First-principles data

When GeCl4 adsorbed on hydroxylated monoclinic HfO2(-111), with 2.3 terminal OH and 2.3 bridging OH per nm² (coverage 0.76 per nm², intact) is calculated with r²SCAN+rVV10 (remark: at best metastable, as a reacted form is lower in r2SCAN+rVV10), the d_min(Cl_ads-Hf_surf) is 2.54 Å, the d_min(Ge_ads-O_surf) is 1.91 Å, the shortest H-bond distance r(H···Cl), surface O-H donor is 2.06 Å and the largest adsorption-induced change in Ge-Cl bond length is 0.302 Å.